First-principles data

PBEsol + Boltzmann transport with a constant mean free path gives CaNi2As2 [I4/mmm] (r2SCAN structure) (remark: the same calculation in r2SCAN missed its lab check) an apparent carrier density from the size of the mean Hall coefficient at 295 K of 5.64 ×10²² cm⁻³ and a Hall mobility at 295 K per nm of mean free path of 0.911 cm²/(V s).

r2SCAN + Boltzmann transport with a constant mean free path gives ZrNiP2 [P4/nmm] (structure optimized with r2SCAN) (remark: this method missed its lab check; the bands' parts of the mean Hall coefficient nearly cancel, so unequal scattering could change even its sign; so anisotropic that a polycrystal's value can lie far from the mean) an apparent carrier density from the size of the mean Hall coefficient at 295 K of 2.60 ×10²² cm⁻³ and a Hall mobility at 295 K per nm of mean free path of 1.19 cm²/(V s).

HSE06 + Boltzmann transport with a constant mean free path predicts that NaLi5Sn4 [R3m] (structure optimized with r2SCAN) (remark: the same calculation in r2SCAN missed its lab check) has an apparent carrier density from the size of the mean Hall coefficient at 295 K of 0.603 ×10²² cm⁻³ and a Hall mobility at 295 K per nm of mean free path of 2.85 cm²/(V s).

PBEsol + Boltzmann transport with a constant mean free path gives B2 ScAg [Pm-3m] (r2SCAN structure) (remark: the same calculation in r2SCAN missed its lab check) an apparent carrier density from the size of the mean Hall coefficient at 295 K of 16.7 ×10²² cm⁻³ and a Hall mobility at 295 K per nm of mean free path of 0.362 cm²/(V s).

r2SCAN + spin-orbit coupling + Boltzmann transport with a constant mean free path predicts that Zr5AlSb3 [P63/mcm] (structure optimized with r2SCAN) (remark: the same calculation in r2SCAN missed its lab check) has an apparent carrier density from the size of the mean Hall coefficient at 295 K of 4.55 ×10²² cm⁻³ and a Hall mobility at 295 K per nm of mean free path of 0.386 cm²/(V s).

PBEsol + Boltzmann transport with a constant mean free path predicts that CaAu [Cmcm] (r2SCAN-relaxed structure, a < c < b) (remark: the same calculation in r2SCAN missed its lab check) has an apparent carrier density from the size of the mean Hall coefficient at 295 K of 11.3 ×10²² cm⁻³ and a Hall mobility at 295 K per nm of mean free path of 0.395 cm²/(V s).

PBEsol + Boltzmann transport with a constant mean free path predicts that BaCu2Ga [R-3m] (structure optimized with r2SCAN) (remark: the same calculation in r2SCAN missed its lab check; so anisotropic that a polycrystal's value can lie far from the mean) has an apparent carrier density from the size of the mean Hall coefficient at 295 K of 3.42 ×10²² cm⁻³ and a Hall mobility at 295 K per nm of mean free path of 1.29 cm²/(V s).

r2SCAN + spin-orbit coupling + Boltzmann transport with a constant mean free path predicts that KRh2As2 [I4/mmm] (structure optimized with r2SCAN) (remark: the same calculation in r2SCAN missed its lab check; so anisotropic that a polycrystal's value can lie far from the mean) has an apparent carrier density from the size of the mean Hall coefficient at 295 K of 0.863 ×10²² cm⁻³ and a Hall mobility at 295 K per nm of mean free path of 2.89 cm²/(V s).

LAK + Boltzmann transport with a constant mean free path predicts that HfGeTe [P4/nmm] (r2SCAN structure) (remark: the same calculation in r2SCAN missed its lab check; so anisotropic that a polycrystal's value can lie far from the mean) has an apparent carrier density from the size of the mean Hall coefficient at 295 K of 0.751 ×10²² cm⁻³ and a Hall mobility at 295 K per nm of mean free path of 2.76 cm²/(V s).

PBEsol + Boltzmann transport with a constant mean free path predicts that CaCu4Al8 [I4/mmm] (structure optimized with r2SCAN) (remark: the same calculation in r2SCAN missed its lab check) has an apparent carrier density from the size of the mean Hall coefficient at 295 K of 1.91 ×10²² cm⁻³ and a Hall mobility at 295 K per nm of mean free path of 1.81 cm²/(V s).

PBEsol + Boltzmann transport with a constant mean free path gives Lu3SnC [Pm-3m] (structure optimized with r2SCAN) (remark: the same calculation in r2SCAN missed its lab check) an apparent carrier density from the size of the mean Hall coefficient at 295 K of 0.920 ×10²² cm⁻³ and a Hall mobility at 295 K per nm of mean free path of 3.30 cm²/(V s).

PBEsol + Boltzmann transport with a constant mean free path predicts that Rh8Zn5B4 [Cmmm] (structure optimized with r2SCAN, axes chosen so that b > a > c) (remark: the same calculation in r2SCAN missed its lab check; so anisotropic that a polycrystal's value can lie far from the mean) has an apparent carrier density from the size of the mean Hall coefficient at 295 K of 3.59 ×10²² cm⁻³ and a Hall mobility at 295 K per nm of mean free path of 0.922 cm²/(V s).

r2SCAN + spin-orbit coupling + Boltzmann transport with a constant mean free path gives ScPd2Ga [Fm-3m] (r2SCAN structure) (remark: the same calculation in r2SCAN missed its lab check; the lattice has imaginary phonons at 295 K in one or more functionals) an apparent carrier density from the size of the mean Hall coefficient at 295 K of 6.23 ×10²² cm⁻³ and a Hall mobility at 295 K per nm of mean free path of 1.04 cm²/(V s).

HSE06 + Boltzmann transport with a constant mean free path gives A15 V3Sb (structure optimized with r2SCAN) (remark: the same calculation in r2SCAN missed its lab check; this method found a gap on its coarse mesh, which may be false) an apparent carrier density from the size of the mean Hall coefficient at 295 K of 0.513 ×10²² cm⁻³ and a Hall mobility at 295 K per nm of mean free path of 2.61 cm²/(V s).

r2SCAN + spin-orbit coupling + Boltzmann transport with a constant mean free path gives Mn5Si3-type Y5Si3 (structure optimized with r2SCAN) (remark: the same calculation in r2SCAN missed its lab check) an apparent carrier density from the size of the mean Hall coefficient at 295 K of 0.366 ×10²² cm⁻³ and a Hall mobility at 295 K per nm of mean free path of 4.06 cm²/(V s).

PBEsol + Boltzmann transport with a constant mean free path gives SrPdGa3 [Cmcm] (r2SCAN structure, axes c < a < b) (remark: the same calculation in r2SCAN missed its lab check) an apparent carrier density from the size of the mean Hall coefficient at 295 K of 3.94 ×10²² cm⁻³ and a Hall mobility at 295 K per nm of mean free path of 0.778 cm²/(V s).

LAK + Boltzmann transport with a constant mean free path predicts that C15 TaV2 [Fd-3m] (structure optimized with r2SCAN) (remark: the same calculation in r2SCAN missed its lab check) has an apparent carrier density from the size of the mean Hall coefficient at 295 K of 2.13 ×10²² cm⁻³ and a Hall mobility at 295 K per nm of mean free path of 2.68 cm²/(V s).

LAK + Boltzmann transport with a constant mean free path predicts that anti-ThCr2Si2-type La2BiO2 (structure optimized with r2SCAN) (remark: the same calculation in r2SCAN missed its lab check; so anisotropic that a polycrystal's value can lie far from the mean; numerically unsure, as it hardly conducts in one direction) has an apparent carrier density from the size of the mean Hall coefficient at 295 K of 1.33 ×10²² cm⁻³.

PBEsol + Boltzmann transport with a constant mean free path predicts that CsC8 [P6/mmm] (structure optimized with r2SCAN) (remark: the same calculation in r2SCAN missed its lab check; so anisotropic that a polycrystal's value can lie far from the mean) has an apparent carrier density from the size of the mean Hall coefficient at 295 K of 1.17 ×10²² cm⁻³ and a Hall mobility at 295 K per nm of mean free path of 2.42 cm²/(V s).

HSE06 + Boltzmann transport with a constant mean free path gives NaPd3Si2 [Imm2] (structure optimized with r2SCAN, axes chosen so that b > a > c) (remark: the same calculation in r2SCAN missed its lab check) an apparent carrier density from the size of the mean Hall coefficient at 295 K of 1.03 ×10²² cm⁻³ and a Hall mobility at 295 K per nm of mean free path of 1.94 cm²/(V s).

PBEsol + Boltzmann transport with a constant mean free path gives ScNiSn [P-62m] (structure optimized with r2SCAN) (remark: the same calculation in r2SCAN missed its lab check; so anisotropic that a polycrystal's value can lie far from the mean) an apparent carrier density from the size of the mean Hall coefficient at 295 K of 0.397 ×10²² cm⁻³.

r2SCAN + spin-orbit coupling + Boltzmann transport with a constant mean free path predicts that TaRuSi [Ima2] (structure optimized with r2SCAN, axes chosen so that b > a > c) (remark: the same calculation in r2SCAN missed its lab check; so anisotropic that a polycrystal's value can lie far from the mean) has an apparent carrier density from the size of the mean Hall coefficient at 295 K of 1.16 ×10²² cm⁻³ and a Hall mobility at 295 K per nm of mean free path of 2.00 cm²/(V s).

PBEsol + Boltzmann transport with a constant mean free path gives Sc4BCl6 [Pbam] (structure optimized with r2SCAN, axes chosen so that b > a > c) (remark: the same calculation in r2SCAN missed its lab check; so anisotropic that a polycrystal's value can lie far from the mean) an apparent carrier density from the size of the mean Hall coefficient at 295 K of 0.201 ×10²² cm⁻³ and a Hall mobility at 295 K per nm of mean free path of 6.04 cm²/(V s).

r2SCAN + Boltzmann transport with a constant mean free path gives Ca7Tl3N2 [Cmmm] (r2SCAN structure, axes c < a < b) (remark: this method missed its lab check; may not be converged; so anisotropic that a polycrystal's value can lie far from the mean) an apparent carrier density from the size of the mean Hall coefficient at 295 K of 1.26 ×10²² cm⁻³ and a Hall mobility at 295 K per nm of mean free path of 2.15 cm²/(V s).